DFT results

MgScPt4Si2 (Amm2), Au substituting for Pt (site 2 of 2), 1 in 12 | PBEsol | energy of substitution 0.87 eV
AlB2-type molybdenum diboride, zinc incorporated on the molybdenum sublattice, 1 of 8 replaced | PBEsol+D3(BJ) | energy of substitution 1.95 eV
Mg3Ru3Ga2B (#157), mercury incorporated on the gallium sublattice, 1 of 6 replaced | HSE06 (remark: doubtful: it includes the strain energy of another functional's geometry) | energy of substitution 1.32 eV
AuSnSb2 (#122), silicon incorporated on the tin sublattice, 1 of 8 replaced | r2SCAN+SOC (remark: doubtful: it includes the strain energy of another functional's geometry) | energy of substitution 0.44 eV
IrCoCuSi (F-43m), Pd substituting for Cu, 1 in 8 | HSE06 | energy of substitution 1.14 eV
TiPd2Zn (I4/mmm), Nb substituting for Ti, 1 in 8 | r2SCAN+rVV10 | energy of substitution 1.27 eV
V2Mo2Ge3Si5 (#38), titanium incorporated on the vanadium sublattice (next to 3 Ge and 7 Si), 1 of 6 replaced | PET-OMat-S (machine-learned potential) | energy of substitution -0.15 eV
VAl4O7 (Cmcm), Ti substituting for V, 1 in 4 | r2SCAN+D3(BJ) (remark: doubtful: it includes the strain energy of another functional's geometry) | energy of substitution -0.48 eV
purple plague (gold dialuminide) (#225), nickel incorporated on the aluminum sublattice, 1 of 16 replaced | HSE06 (remark: doubtful: it includes the strain energy of another functional's geometry) | energy of substitution 1.53 eV
Mn2IrCo2NiGa2 (#115), platinum incorporated on the nickel sublattice, 1 of 4 replaced | MACE-MPA-0 (machine-learned potential) | energy of substitution -0.38 eV
MnFeGa12 (#38), zinc incorporated on the gallium sublattice (next to 1 Fe and 10 Ga), 1 of 24 replaced | r²SCAN (remark: doubtful: the cells may differ in a second way, such as a distortion that only some of them made, so their differences needn't come from the stated change) | energy of substitution -0.40 eV
Mg6GaSn (P4/mmm), Ge substituting for Sn, 1 in 8 | PET-OMat-S (machine-learned potential) | energy of substitution 0.19 eV
TaWGeSi3 (P4mm), Zr substituting for W, 1 in 4 | r²SCAN | energy of substitution -0.33 eV
ordered MoSe0.5Te1.5 (#1), iodine incorporated on the selenium sublattice (site 1 of 2), 1 of 4 replaced | LDA (remark: doubtful: it includes the strain energy of another functional's geometry) | energy of substitution 1.07 eV
Rb2SrCaAs2 (#115), antimony incorporated on the arsenic sublattice, 1 of 8 replaced | r2SCAN+D3(BJ) (remark: doubtful: it includes the strain energy of another functional's geometry) | energy of substitution 0.17 eV
ZnMn2Te4 (#141), aluminum incorporated on the zinc sublattice, 1 of 4 replaced | PET-OMat-S (machine-learned potential) | energy of substitution 0.05 eV